According to r2SCAN, Fe2InGa3Se8 (C2) has a total magnetic moment per atom of 0.57 Bohr magnetons per atom.

According to mBEEF, K2AuIBr4 (C2/m) (remark: doubtful: it includes the strain energy of another functional's geometry) has a formation energy referenced to the C2/m phases of K2AuI5 and K2AuBr5 of 18.86 meV/atom.

At the TASK level, selenium-site sulfur (next to 3 Sb) in Sn2Sb2Se5 (P-3m1) (20% S-doped) shows a calculated largest energy gap near the Fermi level of 0.709 eV and a calculated HOMO-LUMO gap of 0.709 eV.

According to r2SCAN, FePdAl2 (P4/mmm) has a DOS near E_F (about ±0.2 eV) of 0.227 states/eV per atom and a mean Fermi velocity ⟨v_F⟩ of 5.915 10⁵ m/s.

At the r2SCAN level, Sn5Se6 (C2/m) shows a cell volume per atom of 27.7 Å3/atom.

According to PBEsol, a neutral vacancy on the lanthanum sublattice in LaZn3N3 (P6_3/mmc) (42-atom cell, μ_i = μ_i(pure element)) (remark: doubtful) has a formation enthalpy of 6.46 eV.

According to r2SCAN, Hg substituting for Ga in LaYGa2 (P4/mmm) (1 in 16) has an a of 3.683 Å, a unit-cell edge length c of 7.336 Å, an average nearest-neighbor distance at the 13-coordinate dopant site of 3.363 Å and a ΔV/V (per-atom volumes) of 0.903 %.

At the BLYP level, the (0001) surface plane of triiron aluminide (P6_3/mmc) (10.3 Å thick film) (remark: doubtful: it includes the strain energy of another functional's geometry) shows an E_surf of 1.39 J/m^2.